According to DFT-r2SCAN, Ga2RhCo (Fm-3m) has an ε1 at 633 nm of -4.5 and an imaginary permittivity ε″ at 633 nm of 20.
According to DFT-r2SCAN, Zn3Rh3Sb (R-3m) has an ε1 at 633 nm of -8.8 and an imaginary permittivity ε″ at 633 nm of 20.
At the DFT-r2SCAN level, In3Mg (P4/mmm) shows an ε1 at 633 nm of -39 and an imaginary permittivity ε″ at 633 nm of 16.
At the DFT-r2SCAN level, Sc2TiPt3 (Immm) shows an ε1 at 633 nm of 4.4 and an imaginary permittivity ε″ at 633 nm of 19.
At the DFT-r2SCAN level, Al2Au3La (Cmcm) shows an ε1 at 633 nm of 0.54 and an imaginary permittivity ε″ at 633 nm of 19.
According to DFT-r2SCAN, Al12Pt7Ba2 (P-6) has an ε1 at 633 nm of -2.5 and an imaginary permittivity ε″ at 633 nm of 17.
According to DFT-r2SCAN, Al9Ni2Mg (I41/amd) has an ε1 at 633 nm of -19 and an imaginary permittivity ε″ at 633 nm of 35.
At the DFT-r2SCAN level, BiZnPd6 (P4/mmm) shows an ε1 at 633 nm of -7.5 and an imaginary permittivity ε″ at 633 nm of 35.
According to DFT-r2SCAN, Sn2BiAgS4 (P2/m) has an ε1 at 633 nm of 13 and an imaginary permittivity ε″ at 633 nm of 25.
According to DFT-r2SCAN, NiSrGe (C2/m) has an ε1 at 633 nm of -1.8 and an imaginary permittivity ε″ at 633 nm of 11.
According to DFT-r2SCAN, IrMg4Ge (C2/c) has an ε1 at 633 nm of -0.58 and an imaginary permittivity ε″ at 633 nm of 21.
According to DFT-r2SCAN, Sn5RhBa (P4/mmm) has an ε1 at 633 nm of -4.5 and an imaginary permittivity ε″ at 633 nm of 27.
At the DFT-r2SCAN level, VTaP4 (Cm) shows an ε1 at 633 nm of 18 and an imaginary permittivity ε″ at 633 nm of 18.
At the DFT-r2SCAN level, In3Au2PtScY2 (Amm2) shows an ε1 at 633 nm of 2.6 and an imaginary permittivity ε″ at 633 nm of 22.
According to DFT-r2SCAN, Sr2Pd4Sn3Ge (P-4m2) has an ε1 at 633 nm of -11 and an imaginary permittivity ε″ at 633 nm of 8.5.
According to DFT-r2SCAN, Rh7La3As4 (C2/m) has an ε1 at 633 nm of 2.3 and an imaginary permittivity ε″ at 633 nm of 21.